Relaxed structures from a DFT study of these cases:
- MoO2Cl2 adsorbed on a full inhibitor layer of butylsilane (bound by SiH3(nBu) + H* → SiC4H11* + H2; 2.7 per nm²) on amorphous Al2O3 with 7.2 OH per nm²
- the reaction O-H* + MoO2Cl2 → O-MoO2Cl* + HCl at a full inhibitor layer of butylsilane (bound by SiH3(nBu) + H* → SiC4H11* + H2; 2.7 per nm²) on amorphous Al2O3 with 7.2 OH per nm²
- the reaction O-[C4H11Si]* + MoO2Cl2 → O-MoOCl2(O[C4H11Si])* at a full inhibitor layer of butylsilane (bound by SiH3(nBu) + H* → SiC4H11* + H2; 2.7 per nm²) on amorphous Al2O3 with 7.2 OH per nm²
- MoO2Cl2 adsorbed on a full inhibitor layer of butylsilane (bound by SiH3(nBu) + H* → SiC4H11* + H2; 2.7 per nm²), less one molecule per cell, on amorphous Al2O3 with 7.2 OH per nm²
- the reaction O-H* + MoO2Cl2 → O-MoO2Cl* + HCl at a full inhibitor layer of butylsilane (bound by SiH3(nBu) + H* → SiC4H11* + H2; 2.7 per nm²), less one molecule per cell, on amorphous Al2O3 with 7.2 OH per nm²
- the reaction O-[C4H11Si]* + MoO2Cl2 → O-MoOCl2(O[C4H11Si])* at a full inhibitor layer of butylsilane (bound by SiH3(nBu) + H* → SiC4H11* + H2; 2.7 per nm²), less one molecule per cell, on amorphous Al2O3 with 7.2 OH per nm²

They can include metastable forms and reference structures, such as a clean host or a free molecule. Learned potentials proposed many of the starting structures, and made any amorphous part.

A slab (Al36C8H34O61Si2), relaxed in r2SCAN+rVV10 with the first 52 atoms held:
141
Lattice="10.3634 0 0 -0.0736 10.699 0 0 0 27.5" pbc="T T F"
H 0.559 4.656 6
H 9.607 0.713 6.199
H 5.632 10.403 6.731
O 0.467 5.129 6.829
O 9.748 10.666 6.761
H 9.216 6.821 7.071
O 5.081 10.394 7.52
H 5.85 3.325 7.611
H 1.074 0.032 7.696
O 8.667 6.339 7.703
O 9.895 2.857 7.856
O 7.309 9.059 7.923
O 7.394 1.112 8.008
O 5.21 2.731 8.013
O 2.407 3.369 8.13
Al 9.449 4.684 8.081
Al 1.776 5.05 8.104
O 2.843 6.349 8.106
Al 8.641 10.293 8.097
O 1.708 0.529 8.281
Al 1.059 2.227 8.485
Al 5.694 1.061 8.626
O 7.882 4.029 8.639
O 9.609 8.793 8.656
Al 8.473 2.212 8.85
Al 5.698 9.097 8.78
Al 8.071 7.672 8.858
O 3.776 9.044 9.201
Al 3.864 3.176 9.336
O 0.419 4.942 9.326
O 9.387 0.712 9.424
Al 3.141 7.388 9.432
O 4.031 1.361 9.509
O 6.329 7.542 9.528
Al 2.936 10.63 9.5
O 5.972 10.427 9.972
Al 6.879 4.149 10.114
O 0.801 2.328 10.245
O 5.134 4.168 10.174
Al 10.305 8.272 10.16
O 1.593 7.613 10.329
O 9.011 7.104 10.36
O 7.605 2.534 10.503
O 2.728 4.054 10.619
Al 0.226 0.58 10.739
O 4.096 6.629 10.674
Al 0.954 4.024 10.781
O 1.936 10.629 10.955
O 7.274 5.504 11.122
Al 5.875 6.843 11.183
O 9.971 9.604 11.252
Al 4.009 4.947 11.604
Al 5.887 10.12 11.642
Al 8.887 5.934 11.704
O 10.054 4.549 11.954
Al 8.018 1.815 12.087
Al 1.992 7.271 12.086
O 9.746 1.324 12.214
O 6.372 8.448 12.195
O 4.388 10.529 12.506
O 6.887 0.555 12.577
O 2.472 5.648 12.562
O 5.239 5.965 12.61
O 0.275 7.434 12.678
Al 2.551 10.392 12.693
O 4.514 3.561 12.764
Al 10.088 9.13 12.897
O 2.737 8.534 13.072
O 7.644 3.117 13.185
O 2.307 1.424 13.334
O 8.61 5.933 13.517
O 0.878 10.221 13.536
Al 0.4 1.202 13.716
Al 3.493 2.589 13.835
Al 6.016 3.329 13.771
Al 9.667 4.371 13.813
Al 7.065 8.504 13.877
Al 5.348 0.235 14.042
O 8.815 8.625 13.965
Al 2.265 5.356 14.307
Al 5.138 6.134 14.311
O 0.292 2.915 14.35
O 5.071 1.91 14.499
O 0.547 5.515 14.532
Al 9.967 7.048 14.466
H 1.232 3.254 14.671
O 2.622 3.741 14.795
O 3.503 6.565 14.846
O 6.487 7.144 14.808
O 6.613 9.989 14.787
O 9.414 0.91 14.939
O 6.05 4.709 14.894
Al 2.853 8.32 14.945
O 3.869 9.98 14.916
Al 7.64 5.636 15.123
O 1.007 8.041 15.212
O 8.653 4.146 15.352
Al 8.036 10.655 15.661
Al 9.157 2.518 15.843
O 8.866 6.759 15.943
H 3.846 10.136 15.872
H 0.908 8.164 16.165
O 7.597 1.581 16.323
H 8.579 7.601 16.356
H 2.553 1.012 16.725
O 3.034 8.452 16.727
O 8.464 9.428 16.808
H 6.881 1.818 16.917
O 10.14 2.542 17.243
H 2.792 2.674 17.233
H 3.986 5.496 17.151
H 6.225 4.569 17.345
H 5.072 0.496 17.362
H 9.029 9.669 17.547
C 2.521 1.677 17.601
H 5.444 8.315 17.565
H 6.73 6.229 17.671
H 5.199 2.198 17.806
Si 4.04 7.885 17.867
C 6.454 5.278 18.15
C 4.006 6.02 18.112
C 4.966 1.197 18.203
Si 0.76 1.744 18.233
H 0.286 0.328 18.429
H 8.519 4.62 18.368
H 3.051 5.784 18.597
C 3.513 1.211 18.667
H 3.25 0.208 19.021
H 6.975 0.794 18.971
C 7.623 4.76 18.976
C 5.177 5.495 18.96
H 3.69 8.494 19.185
C 5.937 0.812 19.311
H 7.378 3.797 19.434
H 4.903 4.543 19.43
H 3.44 1.87 19.54
H 0.767 2.38 19.58
H 5.628 10.516 19.695
H 7.87 5.453 19.783
H 5.393 6.181 19.79
H 5.872 1.517 20.143

A slab (Al36C8H34O61Si2), relaxed in r2SCAN+rVV10 with the first 52 atoms held:
141
Lattice="10.3634 0 0 -0.0736 10.699 0 0 0 27.5" pbc="T T F"
H 0.559 4.656 6
H 9.607 0.713 6.199
H 5.632 10.403 6.731
O 0.467 5.129 6.829
O 9.748 10.666 6.761
H 9.216 6.821 7.071
O 5.081 10.394 7.52
H 5.85 3.325 7.611
H 1.074 0.032 7.696
O 8.667 6.339 7.703
O 9.895 2.857 7.856
O 7.309 9.059 7.923
O 7.394 1.112 8.008
O 5.21 2.731 8.013
O 2.407 3.369 8.13
Al 9.449 4.684 8.081
Al 1.776 5.05 8.104
O 2.843 6.349 8.106
Al 8.641 10.293 8.097
O 1.708 0.529 8.281
Al 1.059 2.227 8.485
Al 5.694 1.061 8.626
O 7.882 4.029 8.639
O 9.609 8.793 8.656
Al 8.473 2.212 8.85
Al 5.698 9.097 8.78
Al 8.071 7.672 8.858
O 3.776 9.044 9.201
Al 3.864 3.176 9.336
O 0.419 4.942 9.326
O 9.387 0.712 9.424
Al 3.141 7.388 9.432
O 4.031 1.361 9.509
O 6.329 7.542 9.528
Al 2.936 10.63 9.5
O 5.972 10.427 9.972
Al 6.879 4.149 10.114
O 0.801 2.328 10.245
O 5.134 4.168 10.174
Al 10.305 8.272 10.16
O 1.593 7.613 10.329
O 9.011 7.104 10.36
O 7.605 2.534 10.503
O 2.728 4.054 10.619
Al 0.226 0.58 10.739
O 4.096 6.629 10.674
Al 0.954 4.024 10.781
O 1.936 10.629 10.955
O 7.274 5.504 11.122
Al 5.875 6.843 11.183
O 9.971 9.604 11.252
Al 4.009 4.947 11.604
Al 5.889 10.119 11.641
Al 8.888 5.933 11.703
O 10.053 4.548 11.954
Al 8.016 1.817 12.088
Al 1.99 7.271 12.086
O 9.744 1.326 12.212
O 6.373 8.447 12.193
O 4.389 10.53 12.5
O 6.887 0.555 12.577
O 2.469 5.647 12.56
O 5.24 5.964 12.613
O 0.274 7.435 12.679
Al 2.552 10.393 12.696
O 4.512 3.566 12.771
Al 10.086 9.132 12.897
O 2.736 8.534 13.069
O 7.635 3.119 13.185
O 2.304 1.427 13.328
O 8.609 5.933 13.514
O 0.877 10.221 13.538
Al 0.397 1.202 13.714
Al 3.488 2.59 13.834
Al 6.012 3.332 13.781
Al 9.67 4.37 13.812
Al 7.062 8.504 13.876
Al 5.345 0.238 14.037
O 8.813 8.624 13.966
O 0.291 2.914 14.346
Al 2.264 5.356 14.307
Al 5.134 6.135 14.314
O 5.067 1.911 14.5
O 0.545 5.516 14.532
Al 9.967 7.049 14.467
H 1.229 3.252 14.671
O 2.62 3.741 14.797
O 3.498 6.568 14.841
O 6.484 7.145 14.809
O 6.607 9.989 14.784
O 9.401 0.91 14.927
O 6.049 4.714 14.913
Al 2.848 8.323 14.942
O 3.847 9.998 14.899
Al 7.642 5.636 15.11
O 1.004 8.04 15.214
O 8.652 4.145 15.347
Al 8.03 10.654 15.659
Al 9.152 2.514 15.84
H 3.796 10.2 15.845
O 8.861 6.755 15.943
H 0.915 8.152 16.17
O 7.594 1.577 16.327
H 8.576 7.6 16.353
O 3.028 8.455 16.721
H 2.447 0.787 16.847
O 8.466 9.423 16.799
H 6.884 1.811 16.928
H 4.398 5.745 17.039
H 2.775 2.499 17.097
O 10.15 2.526 17.224
H 5.004 0.352 17.406
H 5.432 8.779 17.503
C 2.485 1.576 17.613
H 6.246 4.104 17.551
H 8.977 9.662 17.576
H 5.17 2.084 17.679
H 6.698 6.55 17.765
Si 4.148 8.081 17.832
C 4.567 6.254 17.994
C 4.94 1.131 18.177
Si 0.756 1.815 18.288
H 8.551 4.813 18.296
C 6.012 6.031 18.45
C 6.405 4.56 18.538
H 0.213 0.47 18.684
C 3.508 1.224 18.693
H 3.875 5.782 18.701
H 6.967 0.737 18.904
C 7.844 4.353 18.991
H 8.102 3.294 19.056
H 3.244 0.277 19.176
H 5.715 4.049 19.22
H 3.709 8.583 19.167
C 5.945 0.827 19.28
H 6.18 6.504 19.425
H 3.478 1.986 19.482
H 0.843 2.626 19.535
H 5.622 10.583 19.77
H 5.937 1.612 20.04
H 8.008 4.795 19.976

A slab (Al36C8Cl2H34MoO63Si2), relaxed in r2SCAN+rVV10 with the first 52 atoms held:
146
Lattice="10.3634 0 0 -0.0736 10.699 0 0 0 30" pbc="T T F"
H 0.559 4.656 6
H 9.607 0.713 6.199
H 5.632 10.403 6.731
O 0.467 5.129 6.829
O 9.748 10.666 6.761
H 9.216 6.821 7.071
O 5.081 10.394 7.52
H 5.85 3.325 7.611
H 1.074 0.032 7.696
O 8.667 6.339 7.703
O 9.895 2.857 7.856
O 7.309 9.059 7.923
O 7.394 1.112 8.008
O 5.21 2.731 8.013
O 2.407 3.369 8.13
Al 9.449 4.684 8.081
Al 1.776 5.05 8.104
O 2.843 6.349 8.106
Al 8.641 10.293 8.097
O 1.708 0.529 8.281
Al 1.059 2.227 8.485
Al 5.694 1.061 8.626
O 7.882 4.029 8.639
O 9.609 8.793 8.656
Al 8.473 2.212 8.85
Al 5.698 9.097 8.78
Al 8.071 7.672 8.858
O 3.776 9.044 9.201
Al 3.864 3.176 9.336
O 0.419 4.942 9.326
O 9.387 0.712 9.424
Al 3.141 7.388 9.432
O 4.031 1.361 9.509
O 6.329 7.542 9.528
Al 2.936 10.63 9.5
O 5.972 10.427 9.972
Al 6.879 4.149 10.114
O 0.801 2.328 10.245
O 5.134 4.168 10.174
Al 10.305 8.272 10.16
O 1.593 7.613 10.329
O 9.011 7.104 10.36
O 7.605 2.534 10.503
O 2.728 4.054 10.619
Al 0.226 0.58 10.739
O 4.096 6.629 10.674
Al 0.954 4.024 10.781
O 1.936 10.629 10.955
O 7.274 5.504 11.122
Al 5.875 6.843 11.183
O 9.971 9.604 11.252
Al 4.009 4.947 11.604
Al 5.891 10.111 11.637
Al 8.88 5.925 11.701
O 10.065 4.555 11.954
Al 8.006 1.82 12.089
Al 1.999 7.27 12.088
O 9.738 1.313 12.224
O 6.39 8.447 12.189
O 4.382 10.52 12.489
O 6.876 0.559 12.559
O 2.484 5.652 12.571
O 5.241 5.961 12.605
O 0.315 7.476 12.727
Al 2.548 10.399 12.704
O 4.507 3.567 12.767
Al 10.085 9.151 12.897
O 2.75 8.537 13.067
O 7.601 3.111 13.175
O 2.287 1.428 13.31
O 8.633 5.957 13.495
O 0.867 10.221 13.603
Al 0.372 1.225 13.738
Al 3.471 2.593 13.814
Al 5.998 3.324 13.794
Al 9.708 4.407 13.821
Al 7.089 8.522 13.875
Al 5.327 0.243 14.014
O 8.84 8.65 13.989
Al 2.284 5.359 14.322
Al 5.155 6.128 14.303
O 0.306 2.935 14.356
O 5.029 1.9 14.494
O 0.571 5.55 14.525
Al 10.029 7.103 14.525
H 1.248 3.26 14.679
O 6.582 10.01 14.741
O 2.628 3.741 14.794
O 3.53 6.569 14.848
O 6.499 7.149 14.772
O 6.057 4.716 14.909
Al 2.874 8.309 14.911
O 3.78 9.995 14.903
O 9.366 0.961 14.966
Al 7.657 5.654 15.066
O 8.657 4.175 15.307
O 1.123 7.992 15.432
Al 8.022 0.032 15.672
H 3.578 10.396 15.762
Al 9.102 2.566 15.894
O 8.846 6.777 15.918
H 0.944 10.237 15.904
O 7.487 1.665 16.278
H 8.525 7.598 16.345
H 5.572 8.829 16.662
Cl 1.574 0.281 16.812
O 3.158 8.276 16.798
O 8.218 9.48 16.803
H 6.887 1.859 17.003
H 2.411 3.141 17.203
H 5.638 6.015 17.236
O 1.086 5.878 17.284
H 4.751 2.237 17.411
O 9.946 2.669 17.358
Mo 1.316 7.535 17.443
H 8.919 9.446 17.462
Si 4.633 8.229 17.628
O 10.23 8.25 17.949
C 5.101 6.474 18.075
H 4.177 5.897 18.182
C 2.292 3.227 18.29
H 7.87 6.423 18.375
C 4.735 2.541 18.469
H 4.965 3.612 18.469
H 2.512 4.276 18.515
Si 0.472 2.927 18.683
H 7.271 8.001 18.837
H 4.567 9.124 18.804
H 3.049 1.282 18.933
H 6.814 2.019 18.965
C 3.317 2.343 19.006
H 5.653 0.705 19.206
C 7.347 6.96 19.176
C 5.789 1.787 19.274
C 5.952 6.369 19.347
H 10.279 4.076 19.45
Cl 2.301 7.585 19.545
H 0.387 1.721 19.564
H 6.045 5.318 19.645
H 3.312 2.566 20.079
H 5.436 6.873 20.172
H 5.727 2.057 20.331
H 9.174 7.312 20.292
C 8.179 6.892 20.448
H 8.302 5.858 20.777
H 7.701 7.447 21.259

A slab (Al36C8ClH33MoO63Si2), relaxed in r2SCAN+rVV10 with the first 52 atoms held:
144
Lattice="10.3634 0 0 -0.0736 10.699 0 0 0 30" pbc="T T F"
H 0.559 4.656 6
H 9.607 0.713 6.199
H 5.632 10.403 6.731
O 0.467 5.129 6.829
O 9.748 10.666 6.761
H 9.216 6.821 7.071
O 5.081 10.394 7.52
H 5.85 3.325 7.611
H 1.074 0.032 7.696
O 8.667 6.339 7.703
O 9.895 2.857 7.856
O 7.309 9.059 7.923
O 7.394 1.112 8.008
O 5.21 2.731 8.013
O 2.407 3.369 8.13
Al 9.449 4.684 8.081
Al 1.776 5.05 8.104
O 2.843 6.349 8.106
Al 8.641 10.293 8.097
O 1.708 0.529 8.281
Al 1.059 2.227 8.485
Al 5.694 1.061 8.626
O 7.882 4.029 8.639
O 9.609 8.793 8.656
Al 8.473 2.212 8.85
Al 5.698 9.097 8.78
Al 8.071 7.672 8.858
O 3.776 9.044 9.201
Al 3.864 3.176 9.336
O 0.419 4.942 9.326
O 9.387 0.712 9.424
Al 3.141 7.388 9.432
O 4.031 1.361 9.509
O 6.329 7.542 9.528
Al 2.936 10.63 9.5
O 5.972 10.427 9.972
Al 6.879 4.149 10.114
O 0.801 2.328 10.245
O 5.134 4.168 10.174
Al 10.305 8.272 10.16
O 1.593 7.613 10.329
O 9.011 7.104 10.36
O 7.605 2.534 10.503
O 2.728 4.054 10.619
Al 0.226 0.58 10.739
O 4.096 6.629 10.674
Al 0.954 4.024 10.781
O 1.936 10.629 10.955
O 7.274 5.504 11.122
Al 5.875 6.843 11.183
O 9.971 9.604 11.252
Al 4.009 4.947 11.604
Al 5.89 10.114 11.639
Al 8.881 5.923 11.703
O 10.071 4.557 11.956
Al 8.013 1.82 12.089
Al 2.008 7.277 12.093
O 9.744 1.313 12.222
O 6.389 8.448 12.182
O 4.38 10.521 12.496
O 6.875 0.565 12.558
O 2.492 5.659 12.58
O 5.238 5.962 12.606
O 0.321 7.477 12.731
Al 2.546 10.403 12.696
O 4.509 3.564 12.763
Al 10.087 9.153 12.898
O 2.756 8.541 13.079
O 7.616 3.113 13.179
O 2.295 1.431 13.324
O 8.641 5.946 13.499
O 0.886 10.215 13.574
Al 0.386 1.202 13.735
Al 3.478 2.6 13.826
Al 6.005 3.326 13.784
Al 9.713 4.41 13.823
Al 7.088 8.517 13.867
Al 5.324 0.248 14.016
O 8.838 8.654 13.985
Al 2.293 5.371 14.332
Al 5.158 6.135 14.305
O 0.301 2.922 14.354
O 5.039 1.908 14.496
O 0.578 5.547 14.538
Al 10.03 7.098 14.512
H 1.236 3.255 14.684
O 6.567 9.998 14.734
O 2.633 3.752 14.803
O 6.521 7.134 14.756
O 9.387 0.914 14.948
O 6.053 4.71 14.904
O 3.533 6.592 14.869
Al 2.852 8.336 14.926
O 3.788 10.008 14.934
Al 7.66 5.645 15.095
O 8.676 4.168 15.325
O 1.103 7.986 15.448
Al 8.023 0.012 15.652
Al 9.13 2.536 15.838
H 3.71 10.339 15.84
O 8.872 6.775 15.904
O 7.511 1.67 16.219
H 8.545 7.591 16.333
H 5.564 8.324 16.622
H 2.459 0.984 16.791
O 3.101 8.381 16.82
O 8.11 9.489 16.832
H 6.831 1.901 16.857
H 2.705 2.686 17.147
O 10.061 2.521 17.263
H 6.92 5.238 17.295
H 4.496 5.587 17.261
H 5.067 0.564 17.414
O 1.222 5.969 17.506
Mo 1.236 7.65 17.451
H 8.812 9.445 17.49
C 2.46 1.722 17.609
H 5.108 2.315 17.633
Si 4.541 8.015 17.638
H 7.276 6.868 17.902
O 10.073 8.22 17.913
C 4.942 1.363 18.163
C 7.081 5.836 18.211
C 4.561 6.215 18.16
Si 0.717 1.835 18.302
H 9.177 5.285 18.33
H 0.27 0.448 18.643
C 3.502 1.363 18.671
H 3.644 6.02 18.721
H 4.752 8.942 18.769
H 6.989 1.137 18.917
C 8.284 5.282 18.956
C 5.776 5.787 18.996
H 3.282 0.383 19.111
C 5.96 1.177 19.281
H 8.104 4.252 19.276
H 5.618 4.767 19.365
H 3.433 2.084 19.493
Cl 2.118 8.191 19.548
H 0.775 2.615 19.568
H 5.772 0.246 19.818
H 8.492 5.879 19.848
H 5.867 6.42 19.886
H 5.891 1.996 20.001

A slab (Al36C8H34O61Si2), relaxed in r2SCAN+rVV10 with the first 52 atoms held:
141
Lattice="10.3634 0 0 -0.0736 10.699 0 0 0 27.5" pbc="T T F"
H 0.559 4.656 6
H 9.607 0.713 6.199
H 5.632 10.403 6.731
O 0.467 5.129 6.829
O 9.748 10.666 6.761
H 9.216 6.821 7.071
O 5.081 10.394 7.52
H 5.85 3.325 7.611
H 1.074 0.032 7.696
O 8.667 6.339 7.703
O 9.895 2.857 7.856
O 7.309 9.059 7.923
O 7.394 1.112 8.008
O 5.21 2.731 8.013
O 2.407 3.369 8.13
Al 9.449 4.684 8.081
Al 1.776 5.05 8.104
O 2.843 6.349 8.106
Al 8.641 10.293 8.097
O 1.708 0.529 8.281
Al 1.059 2.227 8.485
Al 5.694 1.061 8.626
O 7.882 4.029 8.639
O 9.609 8.793 8.656
Al 8.473 2.212 8.85
Al 5.698 9.097 8.78
Al 8.071 7.672 8.858
O 3.776 9.044 9.201
Al 3.864 3.176 9.336
O 0.419 4.942 9.326
O 9.387 0.712 9.424
Al 3.141 7.388 9.432
O 4.031 1.361 9.509
O 6.329 7.542 9.528
Al 2.936 10.63 9.5
O 5.972 10.427 9.972
Al 6.879 4.149 10.114
O 0.801 2.328 10.245
O 5.134 4.168 10.174
Al 10.305 8.272 10.16
O 1.593 7.613 10.329
O 9.011 7.104 10.36
O 7.605 2.534 10.503
O 2.728 4.054 10.619
Al 0.226 0.58 10.739
O 4.096 6.629 10.674
Al 0.954 4.024 10.781
O 1.936 10.629 10.955
O 7.274 5.504 11.122
Al 5.875 6.843 11.183
O 9.971 9.604 11.252
Al 4.009 4.947 11.604
Al 5.893 10.12 11.64
Al 8.888 5.932 11.7
O 10.048 4.544 11.948
Al 8.018 1.818 12.089
Al 1.991 7.272 12.085
O 9.743 1.322 12.213
O 6.373 8.448 12.19
O 4.393 10.529 12.49
O 6.885 0.558 12.581
O 2.473 5.651 12.565
O 5.238 5.968 12.617
O 0.271 7.434 12.673
Al 2.557 10.393 12.704
O 4.516 3.564 12.763
Al 10.087 9.133 12.897
O 2.739 8.53 13.073
O 7.642 3.124 13.187
O 2.299 1.434 13.306
O 8.601 5.926 13.51
O 0.879 10.218 13.544
Al 0.398 1.198 13.716
Al 3.484 2.592 13.82
Al 6.012 3.337 13.778
Al 9.652 4.356 13.804
Al 7.058 8.505 13.87
Al 5.338 0.245 14.029
O 8.807 8.628 13.957
O 0.285 2.908 14.342
Al 2.258 5.366 14.312
Al 5.127 6.14 14.321
Al 9.963 7.039 14.448
O 5.064 1.917 14.499
O 0.534 5.502 14.515
H 1.231 3.255 14.643
O 2.609 3.742 14.777
O 6.484 7.147 14.807
O 6.588 9.986 14.788
O 9.387 0.909 14.922
O 6.043 4.714 14.912
O 3.495 6.573 14.862
Al 2.835 8.334 14.948
O 3.793 10.052 14.874
Al 7.637 5.632 15.113
O 0.995 8.017 15.205
O 8.649 4.138 15.358
Al 8.021 10.652 15.656
Al 9.164 2.508 15.849
H 3.649 10.376 15.776
O 8.862 6.761 15.923
H 0.912 8.106 16.165
H 8.577 7.612 16.323
O 7.613 1.565 16.367
H 1.985 1.298 16.603
O 2.975 8.482 16.714
O 8.435 9.398 16.783
H 6.942 1.823 17.002
H 0.986 4.986 17.039
O 10.192 2.508 17.222
H 3.198 3.626 17.266
H 4.696 5.924 17.268
H 6.11 8.017 17.279
H 5.831 3.634 17.417
H 7.216 5.741 17.552
H 8.939 9.602 17.572
Si 1.329 2.125 17.687
H 2.351 5.802 17.784
C 1.639 4.977 17.92
H 4.384 10.261 17.859
C 2.395 3.643 18.008
Si 3.914 8.832 17.976
C 5.447 7.772 18.118
C 5.214 6.26 18.175
H 9.802 6.656 18.195
C 6.504 5.464 18.345
C 6.296 3.957 18.354
H 7.249 3.436 18.487
H 1.273 1.239 18.886
H 2.875 3.555 18.99
H 4.537 6.011 19.002
H 0.834 7.427 18.966
H 5.983 8.1 19.019
C 0.097 6.623 19.066
H 5.634 3.659 19.17
C 0.789 5.268 19.152
H 3.122 8.734 19.235
H 0.042 4.475 19.272
H 7.003 5.778 19.268
H 1.427 5.233 20.043
H 9.862 6.83 19.956

A slab (Al36C8H34O61Si2), relaxed in r2SCAN+rVV10 with the first 52 atoms held:
141
Lattice="10.3634 0 0 -0.0736 10.699 0 0 0 27.5" pbc="T T F"
H 0.559 4.656 6
H 9.607 0.713 6.199
H 5.632 10.403 6.731
O 0.467 5.129 6.829
O 9.748 10.666 6.761
H 9.216 6.821 7.071
O 5.081 10.394 7.52
H 5.85 3.325 7.611
H 1.074 0.032 7.696
O 8.667 6.339 7.703
O 9.895 2.857 7.856
O 7.309 9.059 7.923
O 7.394 1.112 8.008
O 5.21 2.731 8.013
O 2.407 3.369 8.13
Al 9.449 4.684 8.081
Al 1.776 5.05 8.104
O 2.843 6.349 8.106
Al 8.641 10.293 8.097
O 1.708 0.529 8.281
Al 1.059 2.227 8.485
Al 5.694 1.061 8.626
O 7.882 4.029 8.639
O 9.609 8.793 8.656
Al 8.473 2.212 8.85
Al 5.698 9.097 8.78
Al 8.071 7.672 8.858
O 3.776 9.044 9.201
Al 3.864 3.176 9.336
O 0.419 4.942 9.326
O 9.387 0.712 9.424
Al 3.141 7.388 9.432
O 4.031 1.361 9.509
O 6.329 7.542 9.528
Al 2.936 10.63 9.5
O 5.972 10.427 9.972
Al 6.879 4.149 10.114
O 0.801 2.328 10.245
O 5.134 4.168 10.174
Al 10.305 8.272 10.16
O 1.593 7.613 10.329
O 9.011 7.104 10.36
O 7.605 2.534 10.503
O 2.728 4.054 10.619
Al 0.226 0.58 10.739
O 4.096 6.629 10.674
Al 0.954 4.024 10.781
O 1.936 10.629 10.955
O 7.274 5.504 11.122
Al 5.875 6.843 11.183
O 9.971 9.604 11.252
Al 4.009 4.947 11.604
Al 5.89 10.121 11.64
Al 8.891 5.934 11.702
O 10.053 4.546 11.952
Al 8.018 1.819 12.089
Al 1.989 7.266 12.083
O 9.745 1.325 12.215
O 6.374 8.45 12.191
O 4.39 10.536 12.491
O 6.884 0.561 12.575
O 2.478 5.651 12.575
O 5.236 5.97 12.62
O 0.268 7.424 12.666
Al 2.557 10.399 12.689
O 4.513 3.567 12.77
Al 10.095 9.126 12.897
O 2.737 8.533 13.06
O 7.636 3.125 13.182
O 2.307 1.434 13.311
O 8.606 5.923 13.512
O 0.886 10.22 13.532
Al 0.409 1.2 13.714
Al 3.488 2.591 13.835
Al 6.012 3.338 13.779
Al 9.666 4.359 13.809
Al 7.061 8.509 13.873
Al 5.345 0.244 14.03
O 8.812 8.618 13.955
O 0.297 2.911 14.341
Al 2.261 5.364 14.323
Al 5.128 6.143 14.324
O 5.071 1.917 14.503
O 0.54 5.511 14.529
Al 9.953 7.037 14.459
H 1.244 3.256 14.652
O 2.615 3.743 14.795
O 6.487 7.148 14.805
O 6.608 9.999 14.78
O 9.413 0.903 14.928
O 6.044 4.716 14.915
O 3.493 6.58 14.881
Al 2.839 8.35 14.924
O 3.854 10.011 14.884
Al 7.642 5.626 15.105
O 0.985 8.04 15.181
O 8.654 4.129 15.35
Al 8.037 10.652 15.655
H 3.789 10.173 15.839
Al 9.191 2.508 15.85
O 8.85 6.744 15.939
H 0.841 8.27 16.107
H 8.551 7.593 16.334
O 7.648 1.566 16.379
H 1.987 1.258 16.5
O 3.004 8.583 16.693
O 8.416 9.371 16.761
H 6.963 1.827 17
O 10.24 2.509 17.212
H 4.178 4.8 17.234
H 5.426 6.978 17.23
H 8.935 9.549 17.547
Si 1.37 2.055 17.625
H 5.23 2.517 17.613
H 6.645 4.592 17.643
H 2.254 3.223 17.876
H 2.068 6.544 17.909
Si 3.145 7.587 17.962
C 4.799 6.692 18.085
C 4.629 5.173 18.161
H 0.648 9.854 18.157
C 5.912 4.401 18.439
C 5.649 2.905 18.55
H 9.754 0.166 18.74
H 6.553 2.348 18.818
H 3.907 4.925 18.948
H 5.33 7.051 18.974
C 0.313 10.476 19
C 1.339 0.963 19.143
H 10.04 7.76 19.208
H 2.926 8.376 19.209
H 4.908 2.696 19.325
H 2.355 0.606 19.35
H 6.37 4.768 19.363
H 8.637 8.703 19.724
H 1.043 1.575 20.005
C 9.648 8.395 20.008
C 0.186 9.6 20.241
H 1.183 9.265 20.543
H 9.56 7.775 20.902
H 10.162 10.207 21.066
